Calculated properties

At the r2SCAN meta-GGA level, a Zn atom (neighbours O at 1.94, 2.06 and 2.17 Å; H at 1.61 Å; nearest metal Zn at 2.89 Å; 1.61 Å from the defect) at an O vacancy holding two H (charge 0; as two H on metals; the missing O was bonded to 2 Ga and 2 Zn; nearest metals Ga at 1.8 Å, Zn at 2.1 Å, Ga at 2.7 Å, Zn at 2.7 Å and Zn at 3.6 Å) in low-density amorphous structure of InGaZnO4 at 5.24 grams per cubic centimetre (remark: such values missed their lab check; a learned potential made the glass; includes a lasting rearrangement of the glass) shows a ⁶⁷Zn quadrupole coupling constant (C_Q) of 25.1 MHz and a η (EFG) of 0.75.
At the r2SCAN meta-GGA level, a Zn atom (bonded to 4 O; 3.95 Å from the defect) at an O vacancy (charge 0; the missing O was bonded to 1 In, 1 Ga and 2 Zn; nearest metals Zn at 1.6 Å, In at 1.9 Å, Zn at 2.3 Å, Ga at 2.5 Å and Zn at 3.2 Å) in amorphous mixed oxide of indium, gallium and zinc in the atomic proportions 1:1:2 (remark: such values missed their lab check; a learned potential made the glass; it may ionize in a larger cell; includes a lasting rearrangement of the glass) shows a ⁶⁷Zn quadrupole coupling constant (C_Q) of 33.9 MHz and a η (EFG) of 0.89.
According to HSE06 on r2SCAN geometries, a Zn atom (bonded to 4 O; 3.57 Å from the defect) at interstitial H (charge -1; as H on metal; nearest metals Zn at 1.6 Å, In at 2.1 Å, In at 2.9 Å, In at 3.0 Å and In at 3.1 Å) in amorphous mixed oxide of indium, gallium and zinc in the atomic proportions 4:2:3 (remark: such values missed their lab check; a learned potential made the glass; usually not the lowest form at this charge) has a ⁶⁷Zn quadrupole coupling constant (C_Q) of -30.4 MHz.
At the r2SCAN meta-GGA level, a Zn atom (bonded to 4 O; 2.90 Å from the defect) at interstitial H (charge -1; as a hydroxyl; nearest metals Zn at 2.3 Å, Zn at 2.5 Å, In at 2.8 Å, In at 2.8 Å and Zn at 2.9 Å) in amorphous mixed oxide of indium, gallium and zinc in the atomic proportions 3:1:2 (remark: such values missed their lab check; a learned potential made the glass; it may ionize in a larger cell; metals trap two of the electrons, and in HSE06 such forms are almost never as stable as charge +1) shows a ⁶⁷Zn quadrupole coupling constant (C_Q) of -14.5 MHz and a η (EFG) of 0.84.
At the r2SCAN meta-GGA level, a Zn atom (bonded to 3 O; 3.65 Å from the defect) at interstitial H (charge +1; as a hydroxyl; nearest metals In at 2.6 Å, Zn at 2.7 Å, In at 2.7 Å, In at 2.7 Å and In at 2.8 Å) in amorphous In-Ga-Zn oxide (In:Ga:Zn = 2:1:2) (remark: such values missed their lab check; a learned potential made the glass) shows a ⁶⁷Zn quadrupole coupling constant (C_Q) of 55.1 MHz and a η (EFG) of 0.16.
At the HSE06 on r2SCAN geometries level, a Zn atom (neighbours O at 1.89, 1.99 and 2.11 Å; H at 1.66 Å; nearest metal Ga at 2.74 Å; 1.66 Å from the defect) at interstitial H (charge -1; as H on metal; nearest metals Zn at 1.7 Å, In at 2.1 Å, Ga at 2.2 Å, In at 3.2 Å and In at 3.7 Å) in amorphous In-Ga-Zn oxide (In:Ga:Zn = 4:1:1) (remark: such values missed their lab check; a learned potential made the glass; usually not the lowest form at this charge; includes a lasting rearrangement of the glass) shows a ⁶⁷Zn quadrupole coupling constant (C_Q) of 32.2 MHz and a η (EFG) of 0.81.
According to LAK on r2SCAN geometries, a Zn atom (bonded to 4 O at 1.94 to 2.02 Å) in amorphous In-Zn oxide (In:Zn = 1:5) (defect-free, quenched sample 2) (remark: such values missed their lab check; a learned potential made the glass) has a ⁶⁷Zn quadrupole coupling constant (C_Q) of 15.5 MHz.
At the LAK on r2SCAN geometries level, a Zn atom (bonded to 4 O at 1.93 to 2.21 Å) in amorphous mixed oxide of indium, gallium and zinc in the atomic proportions 1:3:6 (defect-free, quenched sample 3) (remark: such values missed their lab check; a learned potential made the glass) shows a ⁶⁷Zn quadrupole coupling constant (C_Q) of 34.6 MHz.
At the LAK on r2SCAN geometries level, a Zn atom (neighbours O at 1.90, 1.90, 2.04 and 2.22 Å; nearest metal Zn at 2.88 Å; 2.04 Å from the defect) at an O vacancy (charge +2; the missing O was bonded to 1 In and 3 Zn; nearest metals Zn at 2.0 Å, In at 2.3 Å, Zn at 2.4 Å, Zn at 2.5 Å and In at 3.6 Å) in amorphous mixed oxide of indium, gallium and zinc in the atomic proportions 5:1:6 (remark: such values missed their lab check; a learned potential made the glass) shows a ⁶⁷Zn quadrupole coupling constant (C_Q) of 52.8 MHz and a η (EFG) of 0.44.
According to HSE06 on r2SCAN geometries, a Zn atom (bonded to 4 O; 3.74 Å from the defect) at an O vacancy (charge +2; the missing O was bonded to 1 In and 2 Zn; nearest metals Zn at 2.2 Å, Zn at 2.3 Å, In at 2.4 Å, Zn at 3.1 Å and In at 3.1 Å) in amorphous mixed oxide of indium, gallium and zinc in the atomic proportions 2:1:3 (remark: such values missed their lab check; a learned potential made the glass) has a ⁶⁷Zn quadrupole coupling constant (C_Q) of 39.4 MHz.
According to LAK on r2SCAN geometries, a Zn atom (bonded to 5 O; to 4 O without the defect; 2.59 Å from the defect) at interstitial H (charge -1; as a hydroxyl; nearest metals Zn at 2.5 Å, In at 2.5 Å, Zn at 2.6 Å, Zn at 2.6 Å and In at 2.7 Å) in amorphous mixed oxide of indium, gallium and zinc in the atomic proportions 1:1:4 (remark: such values missed their lab check; a learned potential made the glass; it may ionize in a larger cell; metals trap two of the electrons, and in HSE06 such forms are almost never as stable as charge +1; includes a lasting rearrangement of the glass) has a ⁶⁷Zn quadrupole coupling constant (C_Q) of 22.6 MHz.
According to r2SCAN meta-GGA, a Zn atom (bonded to 4 O at 1.92 to 2.05 Å) (the lower in coupling of 2 such) in a-InZnO (In:Zn = 1:1) (defect-free, quenched sample 2) (remark: such values missed their lab check; a learned potential made the glass) has a ⁶⁷Zn quadrupole coupling constant (C_Q) of -21.9 MHz and a η (EFG) of 0.22.